Q: What does transition-state theory on rev-vdW-DF2//r²SCAN+rVV10 (no better than guessing on published processes) give for the initial uptake of tricarbonyl(trimethylenemethane)ruthenium after the inhibitor bis(dimethylamino)dimethylsilane (100 Pa; a full layer wherever it stays) on bare ruthenium (0001) substrate compared with a beta-Si₃N₄ (0001) substrate exposing 6.0 OH and 6.0 NH sites per nm² (precursor gas at 10 Pa) (remark: this method missed its lab check on sticking probabilities; first steps on ideal surfaces, not a film's selectivity; the slab has a lower form; this approach missed its lab check on selectivity; uptake on Ru(0001) may be too high; uptake on hydroxylated Si3N4 may be too high)?
A: The log10(rate on Ru(0001) / rate on hydroxylated Si₃N₄) at 150 °C is 2.4.